Relaxed structures from a DFT study of a Ge dangling bond (backed by three O) near the interface of GeO2 on Ge(001)

They can include metastable forms and reference structures, such as a clean host or a free molecule. Learned potentials proposed many of the starting structures, and made any amorphous part.

A reaction's end (ClGe124H7O64), relaxed in r2SCAN:
196
Lattice="11.3532 0 0 0 11.3532 0 0.4811 -0.3806 28.5721" pbc="T T T"
O 8.231 2.07 0.026
O 4.99 4.831 0.134
H 4.341 9.364 0.106
O 5.846 0.61 0.498
O 8.588 8.198 0.815
O 3.178 2.835 0.856
H 11.154 5.468 1.06
Ge 7.237 1.365 1.321
Ge 2.023 7.492 1.276
Ge 9.756 9.453 1.345
Ge 2.034 1.631 1.485
Ge 3.865 9.198 1.529
Ge 4.282 4.045 1.552
Ge 10.197 4.427 1.642
Ge 7.441 7.114 1.691
Ge 2.928 5.665 2.743
Ge 0.203 8.412 2.687
Ge 8.595 11.171 2.675
Ge 0.192 2.74 2.763
Ge 5.93 2.787 2.84
Ge 3.079 11.185 2.787
Ge 5.732 8.367 2.886
Ge 8.733 5.639 3.107
Ge 10.068 1.26 4.098
Ge 4.516 1.274 4.204
Ge 1.56 4.202 4.198
Ge 1.518 9.886 4.189
Ge 7.184 9.864 4.207
Ge 7.259 4.164 4.346
Ge 4.386 6.912 4.289
Ge 10.228 7.082 4.316
Ge 3.03 2.741 5.552
Ge 8.714 2.686 5.619
Ge 2.961 8.422 5.603
Ge 8.68 8.478 5.609
Ge 0.108 11.267 5.614
Ge 5.805 5.547 5.725
Ge 0.205 5.579 5.7
Ge 5.862 11.258 5.698
Ge 1.574 1.341 6.978
Ge 10.106 4.136 7.045
Ge 7.27 7.027 7.021
Ge 4.4 9.821 7.037
Ge 7.298 1.31 7.085
Ge 4.398 4.107 7.09
Ge 1.61 6.999 7.091
Ge 10.07 9.86 7.076
Ge 2.975 -0.091 8.405
Ge 8.668 5.579 8.416
Ge 8.683 -0.096 8.524
Ge 0.185 2.731 8.452
Ge 5.851 2.712 8.478
Ge 3.012 5.563 8.503
Ge 0.146 8.408 8.46
Ge 5.842 8.415 8.454
Ge 7.267 4.176 9.848
Ge 1.59 9.832 9.839
Ge 4.394 1.293 9.853
Ge 10.135 1.322 9.899
Ge 1.58 4.134 9.904
Ge 4.455 6.985 9.893
Ge 10.072 6.974 9.865
Ge 7.24 9.826 9.907
Ge 0.199 -0.134 11.284
Ge 5.773 -0.12 11.287
Ge 3.017 2.708 11.308
Ge 8.706 2.788 11.251
Ge 5.853 5.545 11.303
Ge 11.49 5.559 11.28
Ge 3.021 8.434 11.26
Ge 8.662 8.384 11.302
Ge 7.201 1.392 12.57
Ge 1.587 6.999 12.625
Ge 1.628 1.244 12.723
Ge 4.424 4.143 12.734
Ge 10.104 4.155 12.744
Ge 7.241 6.961 12.732
Ge 10.128 9.799 12.681
Ge 4.385 9.826 12.767
Ge 8.621 -0.043 13.875
Ge 5.853 2.716 14.142
Ge 11.567 2.675 14.077
Ge 2.961 5.591 14.068
Ge 5.783 8.36 14.142
Ge 11.583 8.367 14.114
Ge 8.685 5.591 14.164
Ge 2.995 -0.135 14.272
Ge 7.315 9.852 15.304
Ge 10.062 1.231 15.357
Ge 1.627 4.108 15.477
Ge 4.527 1.248 15.639
Ge 7.267 4.155 15.566
Ge 10.19 6.946 15.563
Ge 4.274 6.998 15.596
Ge 1.562 9.741 15.71
Ge 9.172 8.932 16.549
Ge 10.903 10.745 16.688
Ge 8.941 2.852 16.778
Ge 3.34 3.021 16.884
Ge 11.354 5.235 16.89
Ge 5.645 5.454 16.868
Ge 6.019 11.107 16.893
O 10.095 4.066 17.308
Ge 2.938 8.338 17.263
O 4.508 4.228 17.491
H 6.891 0.589 17.829
H 0.586 5.562 18.242
O 6.347 6.471 18.158
O 8.405 8.803 18.156
O 10.867 0.139 18.311
O 8.463 2.136 18.335
O 2.524 2.451 18.353
Ge 4.664 9.703 18.353
O 2.101 7.314 18.535
O 3.868 11.074 19.163
O 10.655 7.409 19.319
O 6.747 3.935 19.511
Ge 9.209 8.375 19.643
O 5.492 8.775 19.634
O 1.14 9.606 19.574
Ge 6.346 7.25 19.732
Ge 8.237 3.03 19.812
Ge 0.956 7.879 19.754
Ge 11.169 10.722 19.839
Ge 2.619 2.992 20.009
O 9.631 4.005 20.183
O 3.817 4.246 20.188
O 1.117 3.771 20.405
O 7.948 7.488 20.443
O 9.776 9.828 20.45
Ge 5.48 4.439 20.639
Ge 3.958 0.232 20.817
O 0.412 0.625 20.86
O 5.629 6.156 20.907
O 2.959 1.638 21.057
O 5.615 0.66 21.176
O 8.007 1.944 21.16
Ge 10.971 3.823 21.287
O 1.226 7.465 21.435
O 3.486 10.229 21.8
Ge 6.483 1.913 22.023
O 5.783 3.517 22.09
O 10.904 5.282 22.207
Ge 11.433 0.97 22.541
O 10.739 2.564 22.467
O 5.678 8.394 22.565
Ge 0.419 6.659 22.781
O 10.398 10.983 22.968
Ge 4.386 9.485 23.09
O 3.374 2.913 23.648
O 10.431 7.507 23.589
O 1.399 0.946 23.677
O 6.753 1.542 23.679
O 7.687 6.402 23.717
Ge 6.112 7.196 23.797
O 1.692 6.235 23.913
O 4.662 6.177 24.014
O 3.155 8.632 23.979
H 3.921 3.584 24.072
O 4.99 10.778 24.098
O 7.911 10.286 24.191
Ge 6.56 0.032 24.51
Ge 3.16 6.984 24.547
Ge 9.547 10.858 24.477
Ge 2.123 2.219 24.642
Ge 9.237 6.674 24.608
O 0.948 3.464 24.97
Cl 9.331 1.542 25.088
O 10.035 5.2 25.131
O 6.077 8.275 25.194
O 10.341 9.798 25.573
O 2.896 1.47 26.025
Ge 11.29 4.378 26.046
O 8.751 7.577 26.037
O 6.609 0.504 26.188
O 3.064 6.901 26.288
O 1.834 10.032 26.53
Ge 7.119 7.965 26.552
H 10.636 1.1 26.716
O 11.407 0.54 26.902
O 11.707 7.9 26.938
Ge 11.49 9.681 26.895
Ge 2.773 0.057 27.029
O 10.523 3.161 27.05
O 0.924 5.265 27.18
O 6.373 6.571 27.276
O 4.331 10.694 27.343
Ge 1.681 6.85 27.399
Ge 6.056 10.875 27.505
O 7.004 9.385 27.563
O 8.095 4.348 27.694
H 11.765 0.805 27.768
Ge 9.36 3.324 28.356
O 1.976 0.522 28.543
Ge 6.927 5.417 28.473
O 10.786 9.957 28.496

A reaction's end (ClGe124H7O64), relaxed in r2SCAN:
196
Lattice="11.3532 0 0 0 11.3532 0 0.4811 -0.3806 28.5721" pbc="T T T"
H 4.324 9.329 0.065
O 5.04 4.839 0.176
O 5.78 0.576 0.53
O 3.178 2.835 0.845
O 8.621 8.243 0.805
H 11.171 5.424 1.038
Ge 7.189 1.352 1.308
Ge 2.023 7.445 1.283
Ge 1.987 1.649 1.442
Ge 9.801 9.468 1.381
Ge 3.862 9.177 1.496
Ge 4.29 4.029 1.558
Ge 10.214 4.373 1.596
Ge 7.477 7.138 1.673
Ge 0.208 8.377 2.711
Ge 3.051 11.177 2.723
Ge 8.597 11.191 2.661
Ge 0.202 2.738 2.782
Ge 2.939 5.642 2.758
Ge 5.917 2.768 2.853
Ge 5.743 8.367 2.864
Ge 8.749 5.612 3.056
Ge 10.07 1.26 4.101
Ge 4.489 1.246 4.183
Ge 1.564 4.195 4.215
Ge 1.533 9.876 4.176
Ge 7.19 9.862 4.191
Ge 7.267 4.162 4.326
Ge 4.401 6.913 4.281
Ge 10.226 7.038 4.314
Ge 3.029 2.722 5.554
Ge 8.715 2.687 5.616
Ge 2.972 8.42 5.6
Ge 8.68 8.459 5.593
Ge 0.11 11.251 5.605
Ge 5.814 5.54 5.715
Ge 0.209 5.567 5.716
Ge 5.856 11.25 5.682
Ge 1.57 1.328 6.981
Ge 7.271 7.019 7.022
Ge 4.407 9.815 7.039
Ge 7.291 1.308 7.074
Ge 4.403 4.1 7.081
Ge 10.105 4.126 7.055
Ge 1.615 6.999 7.091
Ge 10.07 9.845 7.065
Ge 2.977 -0.098 8.408
Ge 8.669 5.575 8.422
Ge 8.68 -0.103 8.511
Ge 0.183 2.72 8.458
Ge 5.852 2.709 8.478
Ge 3.015 5.558 8.499
Ge 0.148 8.405 8.461
Ge 5.844 8.408 8.458
Ge 1.589 9.83 9.844
Ge 4.394 1.292 9.855
Ge 10.127 1.313 9.901
Ge 1.58 4.132 9.904
Ge 7.265 4.173 9.853
Ge 4.453 6.98 9.898
Ge 10.074 6.972 9.869
Ge 7.24 9.824 9.907
Ge 0.196 -0.135 11.289
Ge 5.773 -0.122 11.291
Ge 3.017 2.709 11.312
Ge 8.702 2.785 11.258
Ge 5.851 5.543 11.311
Ge 11.492 5.558 11.286
Ge 3.018 8.431 11.268
Ge 8.662 8.385 11.305
Ge 7.195 1.392 12.581
Ge 1.584 6.999 12.64
Ge 1.626 1.247 12.727
Ge 4.418 4.144 12.744
Ge 7.239 6.964 12.736
Ge 10.125 9.8 12.688
Ge 10.102 4.155 12.751
Ge 4.382 9.827 12.775
Ge 8.62 -0.041 13.884
Ge 11.568 2.678 14.086
Ge 2.959 5.593 14.086
Ge 11.578 8.371 14.127
Ge 5.843 2.715 14.155
Ge 8.682 5.596 14.171
Ge 5.781 8.361 14.152
Ge 2.99 -0.129 14.281
Ge 7.31 9.859 15.314
Ge 10.063 1.234 15.365
Ge 1.622 4.112 15.496
Ge 7.257 4.161 15.568
Ge 4.271 7.006 15.614
Ge 10.181 6.956 15.579
Ge 4.514 1.254 15.663
Ge 1.554 9.754 15.722
Ge 9.163 8.944 16.568
Ge 10.896 10.756 16.715
Ge 8.938 2.863 16.77
Ge 3.325 3.027 16.921
Ge 11.347 5.245 16.905
Ge 5.639 5.454 16.885
Ge 6.014 11.111 16.907
O 10.083 4.079 17.313
Ge 2.935 8.361 17.275
O 4.501 4.232 17.514
H 6.891 0.595 17.835
O 6.36 6.449 18.181
O 8.387 8.832 18.173
O 10.854 0.15 18.339
O 8.46 2.135 18.32
H 0.575 5.571 18.261
O 2.498 2.484 18.395
Ge 4.671 9.705 18.378
O 2.084 7.353 18.547
O 3.898 11.067 19.22
O 10.648 7.458 19.306
O 6.756 3.917 19.536
O 5.484 8.75 19.646
O 1.13 9.652 19.63
Ge 9.195 8.403 19.658
Ge 8.252 3.013 19.808
Ge 6.351 7.235 19.75
Ge 0.942 7.921 19.767
Ge 11.142 10.754 19.883
Ge 2.621 2.988 20.063
O 9.65 3.977 20.186
O 3.841 4.224 20.231
O 1.134 3.763 20.52
O 7.952 7.49 20.455
O 9.752 9.847 20.485
Ge 5.503 4.42 20.68
Ge 3.964 0.214 20.878
O 11.67 0.665 20.924
O 5.66 6.139 20.943
O 2.962 1.618 21.084
O 8.028 1.885 21.124
O 5.623 0.614 21.278
Ge 10.952 3.815 21.342
O 1.202 7.481 21.44
O 3.469 10.235 21.88
Ge 6.538 1.883 22.036
O 5.841 3.485 22.119
O 10.859 5.308 22.211
O 10.648 2.579 22.531
Ge 11.361 0.989 22.62
O 5.679 8.439 22.56
Ge 0.391 6.676 22.782
O 10.417 10.972 23.134
Ge 4.4 9.505 23.16
O 1.417 1.012 23.645
O 3.367 3.048 23.619
O 10.422 7.53 23.617
O 6.878 1.553 23.706
O 7.68 6.416 23.658
Ge 6.097 7.185 23.74
O 4.632 6.187 23.884
O 1.669 6.263 23.903
H 4.063 3.476 24.145
O 3.197 8.649 24.095
O 5.039 10.817 24.127
O 7.969 10.339 24.349
Ge 3.164 6.952 24.524
Ge 6.607 0.058 24.575
Ge 2.129 2.308 24.579
Ge 9.199 6.684 24.587
Ge 9.59 10.967 24.674
H 6.469 2.956 24.866
O 0.891 3.507 24.866
O 9.48 1.298 25.075
O 9.963 5.199 25.123
O 6.028 8.223 25.168
Cl 5.812 3.804 25.599
H 9.841 1.647 25.908
O 10.237 9.916 25.878
O 2.852 1.613 26.016
Ge 11.208 4.32 25.983
O 8.713 7.594 26.013
O 6.537 0.586 26.238
O 3.095 6.709 26.261
O 1.621 10.356 26.361
Ge 7.078 7.981 26.529
O 0.508 7.816 26.816
O 10.422 3.018 26.892
Ge 11.549 9.526 26.934
Ge 2.678 0.217 27.031
O 0.819 5.167 27.183
O 6.371 6.603 27.32
Ge 1.73 6.673 27.39
O 4.206 10.774 27.369
O 6.904 9.422 27.505
Ge 5.95 10.912 27.511
O 8.189 4.406 27.726
Ge 9.379 3.249 28.304
O 1.825 0.667 28.491
O 8.612 1.674 28.548
Ge 6.968 5.43 28.478
O 11.026 9.9 28.562

A reaction's end (ClGe124H7O64), relaxed in HSE06:
196
Lattice="11.3532 0 0 0 11.3532 0 0.4811 -0.3806 28.5721" pbc="T T T"
O 8.046 2.26 0.035
H 4.318 9.418 0.11
O 5.06 4.802 0.193
O 5.748 0.579 0.481
O 8.604 8.298 0.803
O 3.147 2.869 0.88
H 11.173 5.514 1.102
Ge 7.175 1.336 1.265
Ge 2.045 7.501 1.302
Ge 9.825 9.512 1.313
Ge 1.947 1.699 1.468
Ge 3.858 9.246 1.543
Ge 4.283 4.037 1.582
Ge 10.198 4.473 1.654
Ge 7.468 7.2 1.682
Ge 8.635 11.244 2.645
Ge 0.184 8.408 2.71
Ge 5.905 2.747 2.844
Ge 0.178 2.802 2.805
Ge 2.955 5.686 2.759
Ge 3.014 11.229 2.758
Ge 5.748 8.427 2.89
Ge 8.719 5.682 3.105
Ge 10.072 1.304 4.121
Ge 4.471 1.28 4.206
Ge 1.57 4.245 4.222
Ge 1.512 9.892 4.187
Ge 7.222 9.914 4.191
Ge 7.239 4.175 4.315
Ge 4.407 6.952 4.29
Ge 10.227 7.085 4.345
Ge 0.107 -0.072 5.617
Ge 8.704 2.726 5.62
Ge 3.021 2.761 5.568
Ge 2.969 8.451 5.605
Ge 8.684 8.505 5.613
Ge 5.86 -0.071 5.683
Ge 0.207 5.599 5.729
Ge 5.809 5.564 5.719
Ge 1.568 1.358 6.988
Ge 7.271 7.045 7.019
Ge 4.412 9.841 7.039
Ge 7.285 1.343 7.079
Ge 4.395 4.135 7.093
Ge 10.102 4.154 7.06
Ge 1.614 7.033 7.1
Ge 10.066 9.887 7.085
Ge 2.98 -0.07 8.408
Ge 8.669 5.606 8.424
Ge 8.671 -0.065 8.522
Ge 0.176 2.744 8.463
Ge 5.847 2.741 8.482
Ge 3.008 5.589 8.508
Ge 0.145 8.437 8.468
Ge 5.842 8.429 8.458
Ge 1.591 9.858 9.846
Ge 4.394 1.318 9.857
Ge 10.123 1.343 9.91
Ge 1.574 4.156 9.906
Ge 7.264 4.202 9.855
Ge 4.451 7.006 9.902
Ge 10.074 7 9.872
Ge 7.235 9.847 9.906
Ge 0.194 -0.111 11.289
Ge 5.769 -0.102 11.291
Ge 3.013 2.731 11.308
Ge 8.698 2.814 11.262
Ge 5.846 5.565 11.313
Ge 11.489 5.581 11.288
Ge 8.658 8.409 11.304
Ge 3.017 8.455 11.27
Ge 7.194 1.411 12.576
Ge 1.587 7.018 12.639
Ge 1.628 1.267 12.724
Ge 4.414 4.16 12.742
Ge 7.236 6.988 12.733
Ge 10.124 9.819 12.686
Ge 10.101 4.179 12.754
Ge 4.379 9.848 12.778
Ge 8.62 -0.02 13.88
Ge 5.833 2.723 14.147
Ge 11.573 2.699 14.079
Ge 2.959 5.608 14.089
Ge 11.575 8.389 14.119
Ge 8.675 5.619 14.165
Ge 5.779 8.379 14.15
Ge 2.986 -0.111 14.28
Ge 7.306 9.882 15.307
Ge 10.069 1.254 15.354
Ge 1.619 4.126 15.5
Ge 7.245 4.173 15.546
Ge 4.276 7.019 15.614
Ge 10.179 6.978 15.567
Ge 4.507 1.266 15.665
Ge 1.548 9.768 15.711
Ge 9.165 8.968 16.552
Ge 8.933 2.883 16.741
Ge 10.899 10.776 16.71
Ge 3.319 3.036 16.927
Ge 11.333 5.263 16.894
Ge 5.638 5.453 16.881
Ge 6.003 11.115 16.912
O 10.053 4.115 17.281
Ge 2.924 8.367 17.259
O 4.495 4.241 17.5
H 6.876 0.599 17.845
O 6.39 6.387 18.195
O 8.395 8.841 18.155
O 10.892 0.139 18.345
O 8.463 2.132 18.275
H 0.56 5.582 18.251
O 2.516 2.489 18.408
Ge 4.667 9.684 18.371
O 2.067 7.358 18.521
O 3.914 11.023 19.25
O 10.639 7.47 19.283
O 6.781 3.873 19.548
Ge 9.191 8.41 19.636
O 5.466 8.682 19.603
Ge 6.362 7.196 19.743
O 1.13 9.627 19.654
Ge 8.274 2.968 19.781
Ge 0.933 7.901 19.75
Ge 11.158 10.739 19.884
Ge 2.646 2.957 20.081
O 9.682 3.903 20.175
O 3.883 4.17 20.26
O 7.954 7.498 20.434
O 9.755 9.847 20.462
O 1.159 3.705 20.568
Ge 5.543 4.365 20.698
Ge 3.987 0.175 20.9
O 11.701 0.618 20.952
O 5.721 6.083 20.953
O 2.988 1.578 21.081
O 8.046 1.823 21.071
O 5.635 0.584 21.297
Ge 10.961 3.765 21.35
O 1.167 7.425 21.412
O 3.494 10.21 21.915
Ge 6.595 1.826 22.036
O 5.898 3.426 22.125
O 10.859 5.251 22.216
O 10.643 2.526 22.534
O 5.66 8.349 22.492
Ge 11.403 0.964 22.634
Ge 11.726 6.636 22.766
O 10.456 10.94 23.143
Ge 4.428 9.428 23.156
O 3.347 3.08 23.601
O 7.666 6.314 23.601
Ge 6.067 7.044 23.608
O 10.375 7.484 23.561
O 1.431 1.071 23.677
O 7.02 1.434 23.658
O 4.614 6.033 23.774
O 1.668 6.232 23.863
H 3.901 3.759 23.997
O 3.239 8.545 24.076
O 5.1 10.712 24.126
O 7.969 10.219 24.392
Ge 9.159 6.646 24.547
Ge 3.19 6.848 24.484
Ge 6.64 0.011 24.561
Ge 2.115 2.387 24.604
Ge 9.63 10.72 24.651
O 0.895 3.577 24.929
O 5.914 8.044 25.054
O 9.998 5.245 25.152
Cl 9.621 1.254 25.579
O 10.321 9.602 25.766
O 8.57 7.535 25.948
O 2.868 1.74 26.042
Ge 11.248 4.423 26.058
O 6.494 0.571 26.205
O 3.241 6.478 26.193
O 1.501 10.621 26.25
Ge 6.927 7.896 26.434
O 0.959 7.888 26.521
Ge 11.691 9.467 26.83
Ge 2.614 0.342 27.032
O 10.489 3.22 27.055
O 0.855 5.29 27.232
O 6.737 9.399 27.322
O 4.109 10.827 27.344
O 6.248 6.608 27.356
Ge 1.923 6.683 27.363
Ge 5.842 10.939 27.475
H 9.133 -0.005 27.639
O 8.159 4.529 27.701
H 8.27 10.045 27.771
O 8.877 10.641 28.242
Ge 9.345 3.415 28.361
O 1.787 0.737 28.511
Ge 6.92 5.474 28.506
O 11.394 9.557 28.543

A reaction's end (ClGe124H7O64), relaxed in HSE06:
196
Lattice="11.3532 0 0 0 11.3532 0 0.4811 -0.3806 28.5721" pbc="T T T"
O 8.157 2.063 0.035
O 10.511 10.302 0.002
H 4.309 9.351 0.088
O 5.037 4.871 0.216
O 5.804 0.573 0.536
O 8.614 8.264 0.847
O 3.172 2.85 0.886
H 11.191 5.443 1.069
Ge 7.189 1.354 1.334
Ge 2.021 7.449 1.301
Ge 9.796 9.487 1.4
Ge 1.985 1.662 1.468
Ge 3.855 9.187 1.522
Ge 4.286 4.043 1.58
Ge 10.224 4.392 1.614
Ge 7.475 7.151 1.693
Ge 0.206 8.389 2.721
Ge 3.046 11.188 2.748
Ge 8.595 11.201 2.689
Ge 0.199 2.748 2.801
Ge 2.935 5.654 2.778
Ge 5.912 2.773 2.869
Ge 5.739 8.375 2.884
Ge 8.746 5.622 3.072
Ge 10.069 1.27 4.119
Ge 4.486 1.255 4.201
Ge 1.561 4.205 4.232
Ge 1.527 9.883 4.191
Ge 7.186 9.87 4.209
Ge 7.265 4.168 4.338
Ge 4.397 6.923 4.298
Ge 10.225 7.05 4.325
Ge 3.026 2.732 5.567
Ge 8.713 2.696 5.629
Ge 2.968 8.43 5.612
Ge 8.677 8.468 5.603
Ge 0.107 11.258 5.619
Ge 5.812 5.548 5.726
Ge 0.206 5.579 5.727
Ge 5.854 11.259 5.698
Ge 1.568 1.337 6.989
Ge 7.269 7.027 7.028
Ge 4.403 9.823 7.05
Ge 7.29 1.317 7.084
Ge 4.4 4.108 7.092
Ge 10.103 4.137 7.064
Ge 1.613 7.009 7.101
Ge 10.066 9.853 7.075
Ge 2.974 -0.088 8.415
Ge 8.667 5.585 8.429
Ge 8.677 -0.095 8.52
Ge 0.181 2.729 8.464
Ge 5.85 2.717 8.486
Ge 3.013 5.566 8.506
Ge 0.144 8.413 8.468
Ge 5.843 8.416 8.463
Ge 1.586 9.838 9.848
Ge 4.391 1.3 9.86
Ge 10.126 1.322 9.905
Ge 1.578 4.139 9.908
Ge 7.263 4.182 9.857
Ge 4.452 6.988 9.9
Ge 10.071 6.981 9.875
Ge 7.238 9.831 9.911
Ge 0.193 -0.128 11.291
Ge 5.771 -0.116 11.292
Ge 3.015 2.717 11.314
Ge 8.701 2.793 11.258
Ge 5.847 5.55 11.311
Ge 11.49 5.565 11.287
Ge 3.017 8.439 11.267
Ge 8.66 8.394 11.309
Ge 7.195 1.399 12.576
Ge 1.585 7.006 12.635
Ge 1.625 1.252 12.726
Ge 4.418 4.151 12.744
Ge 10.102 4.162 12.749
Ge 7.235 6.972 12.734
Ge 10.124 9.809 12.692
Ge 4.379 9.834 12.774
Ge 8.618 -0.031 13.884
Ge 5.842 2.718 14.146
Ge 11.568 2.685 14.082
Ge 2.958 5.602 14.083
Ge 5.778 8.367 14.148
Ge 11.581 8.379 14.12
Ge 8.678 5.602 14.161
Ge 2.987 -0.124 14.277
Ge 7.305 9.867 15.308
Ge 10.061 1.246 15.363
Ge 1.62 4.117 15.489
Ge 7.255 4.164 15.554
Ge 4.271 7.015 15.611
Ge 10.181 6.963 15.559
Ge 4.511 1.26 15.652
Ge 1.553 9.758 15.714
Ge 9.167 8.951 16.548
Ge 10.896 10.763 16.703
Ge 8.937 2.877 16.768
Ge 3.325 3.03 16.908
Ge 11.342 5.256 16.888
Ge 5.64 5.454 16.869
Ge 6.01 11.12 16.903
O 10.076 4.098 17.291
Ge 2.935 8.371 17.267
O 4.503 4.233 17.482
H 6.891 0.611 17.823
H 0.579 5.598 18.235
O 6.376 6.424 18.165
O 8.409 8.823 18.153
O 10.865 0.132 18.332
O 8.455 2.154 18.312
O 2.519 2.477 18.381
Ge 4.673 9.707 18.373
O 2.081 7.369 18.534
O 3.914 11.052 19.239
O 10.653 7.461 19.303
O 6.761 3.914 19.549
Ge 9.198 8.397 19.641
O 5.495 8.726 19.604
O 1.123 9.644 19.637
Ge 6.359 7.219 19.724
Ge 8.253 3.014 19.806
Ge 0.944 7.918 19.759
Ge 11.141 10.745 19.877
Ge 2.625 2.976 20.047
O 9.651 3.967 20.19
O 3.851 4.198 20.22
O 7.954 7.483 20.424
O 1.13 3.734 20.489
O 9.75 9.84 20.462
Ge 5.503 4.416 20.677
Ge 3.975 0.213 20.888
O 11.671 0.638 20.931
O 5.654 6.134 20.911
O 2.967 1.611 21.066
O 8.022 1.89 21.118
O 5.621 0.633 21.29
Ge 10.963 3.807 21.328
O 1.192 7.47 21.426
O 3.493 10.244 21.901
Ge 6.546 1.89 22.042
O 5.846 3.486 22.111
O 10.899 5.287 22.209
O 10.665 2.57 22.509
Ge 11.368 0.983 22.617
O 5.679 8.43 22.578
Ge 0.398 6.671 22.774
Ge 4.416 9.507 23.177
O 10.419 10.987 23.154
O 10.421 7.502 23.606
O 1.41 1.027 23.652
O 6.881 1.561 23.708
O 3.358 3.055 23.663
O 7.677 6.413 23.676
Ge 6.098 7.182 23.755
O 4.634 6.196 23.907
O 1.681 6.288 23.892
O 3.221 8.652 24.113
O 5.071 10.81 24.134
H 4.057 3.462 24.196
O 7.983 10.362 24.371
Ge 3.167 6.96 24.536
Ge 6.622 0.074 24.586
Ge 2.115 2.308 24.601
Ge 9.199 6.681 24.589
Ge 9.602 10.976 24.692
H 6.463 2.973 24.885
O 0.886 3.504 24.902
O 9.482 1.296 25.109
O 9.966 5.212 25.15
O 6.038 8.214 25.177
Cl 5.791 3.79 25.634
H 9.848 1.661 25.93
O 10.274 9.924 25.874
O 2.822 1.605 26.035
Ge 11.202 4.323 26.006
O 8.71 7.607 25.999
O 6.539 0.583 26.248
O 3.073 6.717 26.268
O 1.634 10.346 26.415
Ge 7.085 7.985 26.533
O 10.41 3.033 26.914
O 0.511 7.831 26.889
Ge 11.549 9.535 26.966
Ge 2.682 0.219 27.06
O 0.811 5.178 27.195
O 6.398 6.608 27.331
Ge 1.729 6.672 27.412
O 4.217 10.8 27.387
O 6.89 9.422 27.501
Ge 5.957 10.918 27.522
O 8.175 4.393 27.777
Ge 9.383 3.255 28.332
O 1.841 0.674 28.518
Ge 6.968 5.441 28.499
